DFT results

a-InGaZnO4, Zn atom (bonded to 4 O; 3.77 Å from the defect) at interstitial H (charge +1; as a hydroxyl; nearest metals Zn at 2.4 Å, In at 2.7 Å, In at 2.9 Å, Zn at 2.9 Å and In at 2.9 Å) | r²SCAN (remark: not checked against measurements; a learned potential made the glass; includes a lasting rearrangement of the glass; without the cell's charged background, about 0.2 eV higher per unit of positive charge; with the core hole its sign may differ) | initial-state Zn 1s core-level binding energy shift relative to the Zn average in the defect-free film: 0.11 eV | initial-state zinc 1s core-electron binding energy minus that of the same atom without the defect: 0.22 eV
SiBr4 on amorphous HfO2 with 6.7 OH/nm², coverage 0.84 per nm², reacted: split into SiBr3 (on O) and Br (on Hf), 1 Br-Si bond opened | ωB97M-V//r2SCAN+rVV10 (remark: not checked against measurements; one small patch, and a learned potential made the glass; other products may be lower) | reactive chemisorption energy, gas-phase reference (negative = exothermic): -2.51 eV
tetragonal Ta4N5 (space group I4/m), Cu-for-Ta substitution (Cu_Ta), chemical-potential range limited by precipitation of the pure elements or by vacancies forming spontaneously, without other compounds as competing phases | optB86b-vdW on r2SCAN geometries (remark: not checked against measurements) | E_sol(Cu), Ta-rich, μ_Cu = E_bulk(Cu): 3.68 eV | E_sol(Cu), N-rich, μ_Cu = E_bulk(Cu): 1.13 eV
clean NiSi(010) slab (Miller indices referred to the Pnma cell with b shortest), O atom (bonded to H, and to Si of the surface) of intact adsorbed OH, areal coverage of 0.89 per square nanometer | r2SCAN ΔSCF on r2SCAN+rVV10 geometries (remark: not checked against measurements; the thin slab distorts; the surface is metastable, as it has a lower form) | XPS chemical shift of O 1s vs. O bonded to 2 H in H2O(g) (adsorbate-free surface work function added): -3.70 eV | initial-state contribution to ΔCEBE(O 1s) w.r.t. O bonded to 2 H in an isolated H2O molecule, with the work function φ of the adsorbate-free slab added: 0.47 eV | core-hole relaxation component of the oxygen 1s binding energy shift relative to O bonded to 2 H in an isolated H2O molecule, vacuum-aligned by adding the work function of the adsorbate-free slab: -4.17 eV
gaseous GaCl, name: gallium monochloride | r2SCAN-D4//ωB97X-D3(BJ) (remark: this method's mean absolute error is over its lab check's limit) | vertical ionisation energy (VIE): 9.93 eV
non-crystalline Si3N4 with 4.3 surface NH2 and 4.3 surface NH per square nanometer, reaction N-[C4H8O]* + Ru(EtCp)2 → N-Ru(EtCp)* + [C4H8O]EtCp* (Ru(EtCp)2 = bis(ethylcyclopentadienyl)ruthenium) at a full inhibitor layer of butanal (bound by butanal → C4H8O*; 0.9 per nm²), 1.16 nm² periodic slab model | ωB97M-V//r2SCAN+rVV10 (remark: not checked against measurements; a structure isn't fully relaxed; from a constrained structure, not a true saddle; its edge-sharing tetrahedra may be unusually reactive; one patch of a glass that a learned potential made; the slab has a lower form) | E_TS − E(separated reactants): 5.22 eV | activation energy from the adsorbed state: 6.42 eV
orthorhombic Y3Cu4Sn4 (space group Immm), r2SCAN-optimized geometry with lattice parameters a < b < c | PBEsol | Sharvin conductance per unit area through the (111) plane: 0.264 ×10¹⁵ S/m²
bixbyite In2O3 (space group Ia-3), Sr-for-In substitution (Sr_In), substitutional site 8a, coordination number 6 with O ligands, mean bond length at the site 2.18 Å | DD-RSH-CAM (remark: the host's gap may be too wide; this method missed its lab check) | (+3/+2) triple donor level above the valence band: 0.31 eV | (+3/+2) triple donor level below the conduction band: 3.37 eV | (0/-1) acceptor level above the valence band: 1.67 eV | (0/-1) acceptor level below the conduction band: 2.01 eV
uncovered (110) face of molybdenum, C atom (in CO; bonded to O, and to 3 Mo of the surface; one of 2 alike) of the adsorbed product of the step Co(C5H5)(CO)* → Co(C5H5)* + CO* (earlier: CoCp(CO)2 dissociates at its bond to CO), areal coverage of 0.89 per square nanometer | r2SCAN ΔSCF on r2SCAN+rVV10 geometries (remark: not checked against measurements; the product may have lower forms) | C 1s core-level shift relative to C bonded to O and Co in gas-phase CoCp(CO)2, after adding the work function of the adsorbate-free surface: -3.68 eV | initial-state part of the C 1s shift (relative to C bonded to O and Co in gaseous CoCp(CO)2, after adding the adsorbate-free surface's work function): -0.04 eV | final-state (screening) part of the C 1s shift (relative to C bonded to O and Co in gaseous CoCp(CO)2, after adding the adsorbate-free surface's work function): -3.64 eV
wurtzite Al0.75Sc0.25N with La on 12.5% of the cation sites, stress-free, one quasi-random Al30Sc12La6N48 cell, uniform polarization reversal through the layered hexagonal structure | LDA (remark: not checked against measurements) | polarisation switching barrier: 125.4 meV per formula unit | energy difference between the reversed and initial states at fixed dopant positions: 17.6 meV per formula unit | spontaneous polarization P_s (half the switched charge along c): 106.7 μC/cm2
gas-phase reaction Sn(hmds)2 + NH3 → Sn(NH2)(hmds) + SiMe3(NHSiMe3), hmds: bis(trimethylsilyl)amido | ωB97M-V//PBE0-D3(BJ) (remark: not checked against measurements) | ΔH(298 K) of reaction: 2.4 kJ mol⁻¹ | ΔG (298 K, 1 bar): -23 kJ mol⁻¹ | ΔG (500 K, 1 bar): -41 kJ mol⁻¹ | ΔG (700 K, 1 bar): -59 kJ mol⁻¹
wurtzite AlN with Zn on 8.33% of the cation sites and Si on 8.33% of the cation sites, (0001) film at -3% biaxial strain, one quasi-random Al40Zn4Si4N48 cell, uniform polarization reversal through the layered hexagonal structure | r²SCAN (remark: the same calculation in r2SCAN+rVV10 missed its lab check; real films switch at far lower fields) | homogeneous-switching coercive field from the path's steepest slope, forward: 56.2 MV/cm | intrinsic coercive field from max. dE/dP along the path, backward switching: 57.7 MV/cm
gaseous GeCl3(OPh) | PBE0-D3(BJ) | dipole moment μ: 1.44 D | HOMO level: -7.25 eV | theoretical ε_LUMO − ε_HOMO: 5.21 eV | E_ZPE: 261.6 kJ mol⁻¹ | S° at T = 298 K: 458 J/(mol K) | ω of the strongest IR band (harmonic): 1254 cm^-1
zinc-blende AlAs, Ge-for-Al substitution (Ge_Al), +1 charge state, excluding phonon scattering by free carriers | r2SCAN + T-matrix and Boltzmann transport (remark: this method missed its lab check on dopants that give free carriers; the defect's scattering is probably a little low) | defect concentration giving Δκ_L/κ_L,0 = −10% at 300 K: 1.2e+19 cm⁻³ | defect concentration giving Δκ_L/κ_L,0 = −50% at 300 K: 1.7e+20 cm⁻³
otherwise H-covered Si(110), reaction BCl3(g) → BCl2* + Cl* (dissociative adsorption) at two bonded surface atoms (bare Si and bare Si), 1.25 nm² cell | transition-state theory on HSE06-D3(BJ)//r2SCAN+rVV10 (remark: r2SCAN+rVV10 missed its lab check on barriers; a barrierless path may exist) | log10(k/s⁻¹) from the adsorbed state at 800 °C: 11.9 | log10(k/s⁻¹) from the adsorbed state at 1000 °C: 11.9
gas-phase dissociative electron attachment e⁻ + SnMe(NH2)3 → Sn(NH2)3 + CH3⁻ | PBE0-D3(BJ)//ωB97X-D3(BJ) (remark: not checked against measurements) | minimum energy thermochemically required for the reaction at 0 K: 2.74 eV
amorphous oxide with a metal composition of In:Ga:Zn = 5:1:3, In atom (bonded to 5 O at 2.03 to 2.51 Å), quenched sample no. 3, free of defects | r2SCAN with semicore states (remark: such values missed their lab check, which had only other elements; a learned potential made the glass) | ¹¹⁵In quadrupole coupling C_Q (eQV_zz/h): -358 MHz
cubic CoSi2 (space group Fm-3m), slip on (001) with slip vector [100], 1.29 Å between the planes across the cut, 3% out-of-plane compressive strain, constant-stress enthalpy including the work done against the normal load | LDA on r2SCAN geometries (remark: not checked against measurements) | unstable stacking energy, atoms relaxed only perpendicular to the fault plane: 2339 mJ/m²
tetragonal CuAl2 (space group I4/mcm), H interstitial defect (H_i), another low-energy configuration, H with 2 neighboring Al, 1.40 Å from the closest Al site of the perfect crystal | r²SCAN (remark: rough, from a coarse k-mesh) | Ω_rel: 5.2 Å^3
a free-standing (011) film of 8 cation layers cut from polar orthorhombic (Pca21) Hf0.5Zr0.5O2, polar axis c, Hf and Zr in alternate planes, at -3% biaxial strain, with 1 × (OH⁻ added on the positive face and H⁺ added on the negative face) per 35 Å² cell | r2SCAN+rVV10 (remark: not checked against measurements) | (d_1,2 − d_bulk)/d_bulk for cation planes numbered from the +P face: -21.6 % | (d_2,3 − d_bulk)/d_bulk for cation planes numbered from the +P face: 10.2 % | (d_3,4 − d_bulk)/d_bulk for cation planes numbered from the +P face: -2.7 % | (d_4,5 − d_bulk)/d_bulk for cation planes numbered from the +P face: 2.1 % | (d_5,6 − d_bulk)/d_bulk for cation planes numbered from the +P face: -1.8 % | (d_6,7 − d_bulk)/d_bulk for cation planes numbered from the +P face: 7.3 %
gas-phase reaction Pb(OtBu)2 → Pb(OtBu) + OtBu | r2SCAN-D4//PBE0-D3(BJ) (remark: not checked against measurements) | bond dissociation enthalpy at 298 K: 263.4 kJ mol⁻¹
CH3CH2CHCH2 on the (111) surface of iridium | detailed balance with unit sticking on optB88-vdW//rev-vdW-DF2 (remark: the same calculation in rev-vdW-DF2 missed its lab check on binding energies) | log10(k_des/s⁻¹) at 200 °C: 3.4 | log10(k_des/s⁻¹) at 300 °C: 5.9 | log10(k_des/s⁻¹) at 400 °C: 7.6
CH3C(CH)OH* dissociation to CH2C(CH)OH* + H* at the (111) surface of nickel | RPBE//rev-vdW-DF2 | activation energy (E_a) relative to the adsorbed reactant state: 0.93 eV
TiN(111), with a full layer of O in the places of the next N, and H on one O in three, pentakis(dimethylamido)tantalum adsorbed, 0.93 nm² cell | r2SCAN+rVV10 | adsorption-induced dipole moment per cell, positive if its positive end points away from the surface: 0.30 e Å | ΔWF upon adsorption: -0.58 eV | ZPE correction to the adsorption energy: 0.05 eV | molar entropy of adsorption (harmonic) at 250 °C and 1 bar: -215 J/(mol K)